Computed values

DFT-PBEsol run on Sc-doped, O-deficient tetragonal ZrO2 (P42/nmc) with Sc on 18.8% of cation sites and compensating vacancies on 4.69% of O sites, no applied stress, one SQS realization with cell contents Zr26Sc6O61 (remark: the same calculation in r2SCAN+rVV10 missed its lab check; a more distorted form of the stress-free polar phase is lower) finished: relative energy with respect to the ferroelectric Pca2_1 phase = -54.6 meV per formula unit
DFT-r2SCAN run on orthorhombic HfO2 (Pbcn, nonpolar) with cation substitution levels of 6.25% Gd and 3.12% Ti and a compensating O-site vacancy fraction of 1.56%, no applied stress, one SQS realization with cell contents Hf29Gd2TiO63 (remark: not checked against measurements) finished: relative energy with respect to the ferroelectric Pca2_1 phase = 41.3 meV per formula unit